First-principles data

- monoclinic K₂PbGeO₄ (C2, monoclinic): DFT (PBEsol) mean electron mass 1.37 m_e
- Ba2SrTi3O9 (Cmmm), -2% biaxial strain in the (001) plane: DFT (PBEsol) mean electron mass 0.55 m_e
- fluorite zirconia: DFT (PBE) mean electron mass 0.83 m_e
- AgHgAsS3 (Cc): DFT (r2SCAN) mean electron mass 0.65 m_e
- PbF2 (Fm-3m), +2.4% biaxial strain in the (001) plane, other dimensions held: DFT (PBE) mean electron mass 0.71 m_e
- trigonal InGaAl₄N₆ (P3m1, trigonal): DFT (PBE) mean electron mass 0.27 m_e
- hexagonal Ge₃Si₃N₈ (P-6, hexagonal), +1% biaxial strain parallel to (0001): DFT (PBE) mean electron mass 0.35 m_e
- In2GaP3 (P3m1), -0.75% uniaxial strain along [0001]: GLLB-SC mean electron mass 0.12 m_e
- tetragonal CsAgF₂ (P4/mmm, tetragonal): mBJ mean electron mass 0.62 m_e
- cubic KAg₃Li₄S₄ (P-43m, cubic): DFT (PBE) mean electron mass 0.20 m_e
- tetragonal tin disulfide (SnS₂) (I4/m, tetragonal): GLLB-SC mean electron mass 0.21 m_e
- LiNbTeO6 (R3): DFT (PBE) mean electron mass 0.66 m_e